compound; space group; system; functional; result
Ag4TeSe5; I4/m; -; r²SCAN+rVV10; net magnetic moment 0.00 μB/atom
Y2PdSb2; P63mc; -; r²SCAN+rVV10; "transmittance of daylight through a film 200 nm thick 0.00 %; plasmonic quality −ε1/ε2 at 555 nm 0.00; reflectance at 555 nm 44 %; contrast of the reflectance between polarisations at 555 nm 3 points"
half-Heusler MnCoSb; F-43m; (210) surface plane; r²SCAN; surface energy 1.50 J/m2
Zr10Pb3Sn3; P-62m; -; r²SCAN; net magnetic moment 0.00 μB/atom